Computed values

- orthorhombic Hf2Al3 (space group No. 43): r2SCAN unscreened plasma energy of free electrons 3.43 eV, least unscreened plasma energy over polarisations 2.80 eV, lowest plasmon 17.15 eV, sunlight absorbed by an opaque piece 46 %, daylight through a 10 nm film 22 %, width of hyperbolic range 0.00 eV